DFT results

Crystal & Symmetry & System & Theory & Remark & Result & experiment \\
\hline
PbF2 & R-3m & S substituting for F, under -3% of biaxial strain in the (111) plane, 1 in 16 & DFT (LDA) & - & calculated width of the largest electronic gap close to EF 2.922 eV; calculated energy gap between occupied and unoccupied states 0.000 eV & undoped PbF2 (phase not stated): band gap = 5.8 eV (300 K) \\
orthorhombic Al2InGaAs2Sb2 & Pmm2 & - & DFT-PBEsol & - & E_form -0.18 eV per atom & - \\
rhombohedral RuCuAl4 & R-3m & Si atom occupying an Al lattice site (4-fold site), 1 in 16 & DFT-PBEsol & - & lattice parameter a 4.068 Å; lattice parameter c 20.18 Å; mean distance between the dopant and its 4 nearest neighbours 2.436 Å; ΔV/V (per-atom volumes) -1.071 % & - \\
VNi2 & - & (001) thin film, about 8 Å thick & DFT (LDA) & - & DOS near EF (about ±0.2 eV) 1.415 states/eV per atom & - \\
tetragonal Zr2Fe & I4/mcm & neutral interstitial Zr, 24-atom cell, Zr-rich & DFT (r2SCAN) & - & formation energy E_f 3.57 eV & - \\
TaNbS2F4 & P4/mmm & neutral Nb-on-Ta antisite, 32-atom cell & DFT (LDA) & - & DOS near EF (about ±0.4 eV) 0.445 states/eV per atom & - \\
GeSb2S2Te2 & - & free-standing 2D crystal & DFT-PBE & doubtful & ionization potential (IP) 5.14 eV & - \\
PdNiGe2 & Pmn21 & (100) surface, 5.3 Å film & DFT-PBEsol & - & E_surf 1.40 J m⁻² & - \\
cubic NaLiSe & F-43m & (110) face, 13.8 Å film & DFT-PBEsol & doubtful: it includes the strain energy of another functional's geometry & E_surf 0.34 J m⁻² & - \\
Ba2SrTi3O9 & Pm & neutral Ti-on-Ba antisite (site 2 of 2), 30-atom cell, from the pure elements & r²SCAN+D3(BJ)-ATM & doubtful: it includes the strain energy of another functional's geometry & formation energy E_f 3.25 eV & - \\
cubic FeIr3 & Pm-3m & neutral N interstitial, 32-atom cell, Fe-rich & DFT-PBEsol & doubtful & formation energy E_f 2.48 eV & - \\
Pd & Fm-3m & neutral O interstitial, 27-atom cell, from the pure elements & PW91 & doubtful: it includes the strain energy of another functional's geometry & formation energy E_f 1.97 eV & - \\